crystal	system	functional	Mo-C distance in the transition state (breaking bond) [Å]	magnitude of the transition state's imaginary frequency (rigid slab) [cm-1]	net Bader charge on the adsorbate in the transition state [e]	zero-point correction to the forward barrier [eV]
reaction Mo(CH2CHCH2)Cp(CO)2* → Mo(CH2CHCH2)Cp(CO)* + CO* on Mo(110) precovered with 4.6 O per nm²	periodic surface cell of 1.75 square nanometres	rev-vdW-DF2	2.76	48	-2.57	-0.03